{"compound": "calcium orthoarsenate", "space_group": "R-3m", "method": "r²SCAN shifted to the HSE06 gap", "refractive index at 589 nm (across c)": 1.79, "refractive index at 589 nm (along c)": 1.81}
{"compound": "K2ZnNp3O12", "space_group": "C2/m", "method": "r²SCAN shifted to the HSE06 gap", "refractive index at 589 nm (at 9° from a)": 2.00, "refractive index at 589 nm (nearly perpendicular to the ab plane)": 2.08, "refractive index at 589 nm (along b)": 2.09}